compound; space group; case; functional; result
monoclinic KCN₅O₂; Cc; -1% equibiaxial strain in (001); PBEsol; theoretical min. direct gap 2.741 eV
tetragonal Hg₃SeTe₂; I4̄m2; at a pressure of 2 GPa; PBEsol; "unit-cell edge length a 4.484 angstrom; c-axis lattice parameter 18.79 angstrom; ρ 8.230 g/cc; nearest-neighbor distance averaged over all atoms 2.715 angstrom; min. Te–1NN distance 2.776 angstrom; largest Te–ligand distance in the first coordination shell 2.777 angstrom"
tetragonal Pd₅Ag₂Te; I4mm; uniaxial [001] strain of -2.4%; r2SCAN; "unit-cell edge length a 6.820 angstrom; c-axis lattice parameter 5.693 angstrom; ρ 10.98 g/cc; nearest-neighbor distance averaged over all atoms 2.641 angstrom; min. Ag–1NN distance 2.800 angstrom; largest Ag–ligand distance in the first coordination shell 2.847 angstrom"
XA-type Fe₂CoSi; -; -; PBEsol; "elastic tensor component C12 210.5 GPa; elastic tensor component C44 156.4 GPa; maximum spin magnetic moment on a single atom 2.622 Bohr magnetons; isotropic Poisson ratio (VRH) 0.317; longitudinal sound velocity vl (polycrystalline) 7.030 km/s; speed of sound (shear waves, polycrystal) 3.640 km/s"
rhombohedral Y₆WO₁₂; R3̄; +2% [0001] uniaxial strain, lateral dimensions fixed; r2SCAN; theoretical min. direct gap 3.556 eV
tetragonal CrMnPt₄Al₂; P4mm; -; r2SCAN; "mean density of states in a window of roughly ±0.4 eV centred on EF 0.399 states/eV per atom; maximum spin magnetic moment on a single atom 3.935 Bohr magnetons"
Ga2AlP3; Cm; at 4 GPa; GLLB-SC; theoretical min. direct gap 2.605 eV
orthorhombic Fe₃Pt₂PdNi₆; Pmm2; at a pressure of 10 GPa; r²SCAN-L; magnetic moment per atom 1.16 Bohr magnetons per atom
CrCo; Pnma; -; r2SCAN; "mean density of states in a window of roughly ±0.2 eV centred on EF 1.143 states/eV per atom; E − E(P4/mmm) 66.33 meV atom⁻¹"
tetragonal Hf₃MoC₄; I4/mmm; -; HSE06; theoretical bandgap 0.00 eV
orthorhombic Cs₂SnF₂Br₂Cl₂; Fmmm; in the Cs₂GeF₂Br₂Cl₂ lattice; PBEsol; theoretical min. direct gap 2.499 eV
orthorhombic PuCo₂Si₂; Fmmm; uniaxial [100] strain of +0.75%; PBEsol; "mean density of states in a window of roughly ±0.4 eV centred on EF 1.737 states/eV per atom; maximum spin magnetic moment on a single atom 4.632 Bohr magnetons; E_strain 0.669 meV atom⁻¹; stress along the uniaxial loading direction (positive for tension) 2.009 GPa"